Within PBEsol, NiPdPtFe5 [Amm2, No. 38] is found to have a total magnetic moment per atom of 1.82 Bohr magnetons per atom.
Mg2AgAlTe4 [I-42m] was studied in PET-OMAD-S (machine-learned potential), where its bulk elastic modulus equals 40 GPa.
Li5ZrSc4 [P4/mmm, No. 123] was studied in BEEF-vdW, where its E_form equals 0.23 eV atom⁻¹.
Within PET-MAD-S 1.6 (machine-learned potential), CuAgSrBaO4 [Pmmm, No. 47] (+3.6% shear strain between [100] and [001]) is found to have a strain energy per atom of 2.239 meV atom⁻¹ and a τ_shear of 1.360 GPa.
moganite (SiO2) [C2/c] (-0.8% biaxial strain in the (010) plane) was studied in HSE06, where its calculated electronic band gap equals 7.85 eV. When unstrained SiO2 (phase not stated) is measured, the band gap is 9.0 eV (indirect).
Within r2SCAN, Au6PdCr [C2/m, No. 12] (remark: doubtful) is found to have a largest on-site spin moment of 3.915 μB.
Within rev-vdW-DF2, Sn3Br4I2 [P-3m1, No. 164] (-2% biaxial strain in the (0001) plane) is found to have a mean atomic volume of 35.7 Å³/atom.
BaNa4As2 [R-3m, No. 166] (+1% biaxial strain in the (10-10) plane) was studied in r2SCAN, where its electron effective mass equals 0.13 m0.
LaRh2O6 [P-31m] was studied in r2SCAN, where its D(E) averaged from about 0.2 eV below to about 0.2 eV above E_F equals 0.283 states/eV per atom, its spin polarisation in the vicinity of the Fermi level equals -78.09 % and its largest on-site spin moment equals 0.814 μB.
Within optB88-vdW, PtBa4 [Pm-3m, No. 221] (+0.75% biaxial strain in the (001) plane) is found to have a D(E) averaged from about 0.2 eV below to about 0.2 eV above E_F of 0.782 states/eV per atom.
ordered HfRhSb0.75As0.25 [P-43m, No. 215] was studied in r2SCAN, where its calculated minimum vertical band gap equals 1.294 eV.
Ni6PtPd [P-6m2, No. 187] (spins alternating (0001) planes) was studied in r2SCAN, where its D(E) averaged from about 0.2 eV below to about 0.2 eV above E_F equals 1.953 states/eV per atom, its spin polarisation in the vicinity of the Fermi level equals -9.38 % and its largest on-site spin moment equals 0.713 μB.
Within SCAN, chalcopyrite silver aluminum sulfide [I-42d, No. 122] (-1% biaxial strain in the (100) plane) is found to have a calculated minimum vertical band gap of 2.482 eV. Experiment gives unstrained AgAlS2 (chalcopyrite, I-42d) a band gap of 3.13 eV.
Within HISS, NiCs2H5 [P4/mmm, No. 123] is found to have a mean atomic volume of 18.9 Å³/atom.
Al2Rh3Fe [P4/mmm, No. 123] was studied in PET-OMat-S (machine-learned potential), where its lowest Γ-point phonon frequency excluding acoustic modes (imaginary reported as negative) equals 112.2 cm-1.
Al2Cr3NbC2 [P3m1, No. 156] (-1% biaxial strain in the (0001) plane) was studied in PBEsol (remark: doubtful: the average over energy may be far from the value at the Fermi level itself, and can even change the other way), where its D(E) averaged from about 0.2 eV below to about 0.2 eV above E_F equals 0.699 states/eV per atom.